Simulation summary

We ran LAK on r2SCAN geometries on an In atom (neighbours O at 2.04, 2.05, 2.06 and 2.11 Å; nearest metal Zn at 3.11 Å; 4.25 Å from the defect) at an O vacancy (charge +1; the missing O was bonded to 2 In and 1 Ga; nearest metals Ga at 1.3 Å, In at 2.3 Å, In at 3.0 Å, Zn at 3.1 Å and Zn at 3.6 Å) in non-crystalline InGaZnO<sub>4</sub> formed by cooling at 270 kelvin per picosecond (remark: not checked against measurements; a learned potential made the glass; it may ionize in a larger cell; the isotropic part lacks core polarization; this form is never the stable one in HSE06) and found that its isotropic hyperfine constant A<sub>iso</sub> of ¹¹⁵In is 141 MHz, its smallest-magnitude principal value of the ¹¹⁵In hyperfine tensor is 138 MHz, its principal hyperfine parameter A<sub>ii</sub> of ¹¹⁵In (second largest in magnitude) is 139 MHz and its ¹¹⁵In hyperfine interaction along the principal axis of strongest coupling is 146 MHz.